* Lu3PbS4 (Pm-3m, #221), fixed Lu3ScS4 cell: PBE lowest optical phonon at the zone centre (negative if imaginary) -27.15 cm⁻¹
* Ba2ZrTiS6 (P-3m1, #164): PET-OMat-S (machine-learned potential) (remark: without LO-TO splitting) highest zone-center phonon frequency 378 cm-1
* ordered Sn0.25Si0.25Ge0.5 (Pmm2, #25), under 1 GPa: GFN1-xTB (tight binding) lowest optical phonon at the zone centre (negative if imaginary) 37.86 cm⁻¹
* Sc2InAl3Cd3O12 (Cm, #8): PBEsol mean electron effective mass 0.36 m_e
* 4H-SnSe2: HSE06 computed smallest direct gap 1.109 eV; vs expt.: SnSe2 (CdI2 type (C6), P-3m1): smallest direct gap 1.62 eV (direct transition, optical absorption)
* CuIn4 (I4/mmm), +3% uniaxial strain along [100]: PBE volume 23.8 Å³/atom
* Zr2Si3C4Ge (R3m, #160): LDA formation energy -0.05 eV/atom
* In5GaSbPAs4 (Pm, #6): PBEsol volume 28.3 Å³/atom
* AgHF2 (R-3m, #166): SevenNet-l3i5 (machine-learned potential) lowest optical phonon at the zone centre (negative if imaginary) 78.67 cm⁻¹
* hexagonal close-packed Tl, +1% (0001) biaxial strain, out-of-plane dimension fixed: PBE (remark: doubtful: the k-mesh, or the interpolation on it, may be too coarse) lowest optical phonon at the zone centre (negative if imaginary) 30.32 cm⁻¹
* zinc-blende AlP (F-43m), -3% uniaxial strain along [110]: PBEsol energy relative to the unstrained cell 7.435 meV/atom, uniaxial stress, positive in tension -3.915 GPa
* Sr2FeBiO6 (Fm-3m, #225): PBEsol (remark: not the ground state) volume 13.4 Å³/atom
* BaVBi2 (I4/mmm, #139): PBE formation energy -0.25 eV/atom
* LuTlPI (R3m), -3.6% biaxial strain in the (0001) plane: PBE+D3(BJ) lattice constant a 3.897 Å, lattice constant c 26.06 Å, density 7.808 g/cm³, mean distance to the nearest neighbour 2.819 Å, shortest distance from Lu to its first shell of neighbours 2.633 Å, longest distance from Lu to its first shell of neighbours 2.633 Å
* ZrTi3Si4 (Pmmm): PET-OMAD-S (machine-learned potential) lowest optical phonon at the zone centre (negative if imaginary) -40.07 cm⁻¹
* ThCo5 (P6/mmm): PBEsol net magnetic moment 1.01 μB/atom; vs expt.: saturation moment per atom 0.783 μB (0 K)